First-principles data

Task: estimate the PET-OMat-S+D3(BJ) (machine-learned potential) result for TiSiC2 (space group P3m1, no. 156).
Answer: heat of formation -0.15 eV per atom